| Compound | Space group | Case | Functional | Remark | Result |
|---|---|---|---|---|---|
| LiNbO2 | P63/mmc | Pd substituting for Nb, 1 in 8 | LDA+U | doubtful | total spin moment ms of the cell 0.178 μB; maximum site-projected spin moment 0.024 μB |
| NaSrBi | P-62m | (10-10) surface, 14.4 Å film | PBEsol+D3(BJ) | - | valence band maximum below the vacuum level 2.98 eV |
| (101̄0) trigonal CN₂NbZr₂ surface | P3̄m1 | 11.1 Å thick film | optB88-vdW | doubtful: it includes the strain energy of another functional's geometry | surface formation energy 2.68 J/m² |
| orthorhombic Au₂KNaSe₂ | Amm2 | point defect Se_Au×, 24-atom host supercell | HSE | - | calculated largest gap near EF 2.347 eV; calculated ε(lowest unoccupied) − ε(highest occupied) 0.000 eV |
| CaFeCoC2 | I-4m2 | - | MACE-MPA-0 (machine-learned potential) | - | incompressibility 109 GPa |
| CuSn2GaO4 | C2/m | N substituting for O (next to 1 Ga and 3 Sn), 1 in 16 | r²SCAN | - | a-axis lattice constant 11.55 angstrom; b 3.363 angstrom; cell parameter along the c axis 6.095 angstrom; average bond length at the dopant site (4 nearest neighbors) 2.083 angstrom; per-atom volume change ΔV/V0 1.113 % |
| orthorhombic GaInSe₃ | Cmc2₁ | - | r2SCAN+rVV10 | - | effective mass of electrons 0.14 m_0 |
| Ag3NbS2Se2 | Cmm2 | Mo substituting for Nb, 1 in 4 | GGA-PBEsol | - | total spin moment ms of the cell 0.999 μB; maximum site-projected spin moment 0.712 μB |
| Ti3InAl2 | P4/mmm | V substituting for Ti (next to 8 Al and 4 Ti), 1 in 12 | HSE | - | density of electronic states g(E) within roughly 0.4 eV on either side of the Fermi level 0.507 states/eV per atom |
| orthorhombic AuCl₃Fr₄ | Cmmm | point defect Frᵢ×, 32-atom host supercell | CAM-B3LYP | doubtful | total spin moment ms of the cell 1 μB |
| CdI2-type nickel dioxide | - | point defect Zn_Ni, 16.7% Zn doping | r2SCAN+D3(BJ) | - | a-axis lattice constant 2.807 angstrom; average bond length at the dopant site (6 nearest neighbors) 1.956 angstrom; per-atom volume change ΔV/V0 1.365 % |
| rhombohedral S₄TaW | R3m | point defect P_S (site 4 of 4), site fraction 1/16 | HSE12s | - | density of electronic states g(E) within roughly 0.4 eV on either side of the Fermi level 0.277 states/eV per atom |
| Zr4NS | I41md | (100) surface, 7.9 Å film | r2SCAN+SOC | - | work function 3.23 eV |
| trigonal discandium carbide | P3̄m1 | point defect Co_Sc, site fraction 1/18 | GGA-PBEsol | - | density of electronic states g(E) within roughly 0.4 eV on either side of the Fermi level 0.814 states/eV per atom |
| triclinic Bi₂Sb₄Se₄Te₅ | P1 | point defect V_Sb× (site 2 of 4), supercell size: 30 atoms, reference: pure elements | r2SCAN+D3(BJ)-ATM | doubtful: it includes the strain energy of another functional's geometry | formation enthalpy 1.54 eV |
| (110) cubic NbRhSb surface | F4̄3m | 6.5 Å thick film | MACE-MPA-0 (machine-learned potential) | - | surface formation energy 1.35 J/m² |